DFT results

HSE06 hybrid DFT predicts that Ag4ScCa2Ge3 (#115) has a stiffness matrix element C33 of 104.6 GPa, a stiffness matrix element C44 of 26.79 GPa, a Poisson's ratio νH in the Hill approximation of 0.337, a longitudinal acoustic velocity (polycrystalline average) of 4.034 km/s, a polycrystalline transverse sound velocity of 2.002 km/s and a Debye temperature (elastic) of 240.9 K. DFT (PBEsol) gives ST12 silicon a stiffness matrix element C33 of 112.6 GPa, a stiffness matrix element C44 of 62.64 GPa, a Poisson's ratio νH in the Hill approximation of 0.189, a calculated Vickers hardness (empirical relation) of 9.087 GPa, a longitudinal acoustic velocity (polycrystalline average) of 7.756 km/s and a polycrystalline transverse sound velocity of 4.804 km/s. When Si (Fd-3m) is measured, the longitudinal speed of sound is 8430 m/s and the transverse speed of sound is 5.34 km/s. When Si (cubic, Fd-3m) is measured, the Poisson's ratio is 0.28. When Si (diamond, Fd-3m) is measured, the Knoop hardness is 1150 kgf/mm² (300 K). r2SCAN meta-GGA predicts that Ni3ZrSr2Sb4 (#115) has a stiffness matrix element C33 of 126.2 GPa, a stiffness matrix element C44 of 3.54 GPa, a Poisson's ratio νH in the Hill approximation of 0.414, a longitudinal acoustic velocity (polycrystalline average) of 3.776 km/s, a polycrystalline transverse sound velocity of 1.449 km/s and a Debye temperature (elastic) of 173.3 K. DFT (PBEsol) predicts that Y3O (#182) has a stiffness matrix element C33 of 129.3 GPa, a stiffness matrix element C44 of 39.67 GPa, a Poisson's ratio νH in the Hill approximation of 0.263, a longitudinal acoustic velocity (polycrystalline average) of 4.826 km/s, a polycrystalline transverse sound velocity of 2.738 km/s and a Debye temperature (elastic) of 321.7 K. r2SCAN meta-GGA predicts that V4Ni3 (P6/mmm) has a stiffness matrix element C33 of 409.5 GPa, a stiffness matrix element C44 of 110.6 GPa, a Poisson's ratio νH in the Hill approximation of 0.249, a longitudinal acoustic velocity (polycrystalline average) of 7.315 km/s, a polycrystalline transverse sound velocity of 4.227 km/s and a Debye temperature (elastic) of 611.8 K. SG4 predicts that VKSe2 (#194) (in the KNbSe2 lattice) has a stiffness matrix element C33 of 107.3 GPa, a stiffness matrix element C44 of 30.10 GPa, a Poisson's ratio νH in the Hill approximation of 0.201, a longitudinal acoustic velocity (polycrystalline average) of 4.381 km/s, a polycrystalline transverse sound velocity of 2.679 km/s and a Debye temperature (elastic) of 313.7 K. DFT (PBEsol) gives Zr7HfC4O (#160) a stiffness matrix element C33 of 269.2 GPa, a stiffness matrix element C44 of 67.82 GPa, a Poisson's ratio νH in the Hill approximation of 0.263, a longitudinal acoustic velocity (polycrystalline average) of 6.182 km/s, a polycrystalline transverse sound velocity of 3.506 km/s and a Debye temperature (elastic) of 468.2 K. DFT (PBEsol) gives Ti2SiWC4 (#156) a stiffness matrix element C33 of 347.0 GPa, a stiffness matrix element C44 of 34.79 GPa, a Poisson's ratio νH in the Hill approximation of 0.362, a longitudinal acoustic velocity (polycrystalline average) of 6.809 km/s, a polycrystalline transverse sound velocity of 3.164 km/s and a Debye temperature (elastic) of 461.4 K.